Calculated properties

[DFT (r2SCAN)] Ga-on-In substitutional defect near the amorphous HfO2/amorphous In2O3 heterointerface, 3.1 Å into the a-In2O3 from interface 1 (remark: one site in one model; shallow levels aren't counted): thermodynamically stable charge state with EF at the valence band maximum of amorphous In2O3 = 2 e, charge state of lowest formation energy at the conduction band minimum of amorphous In2O3 = 0.00 e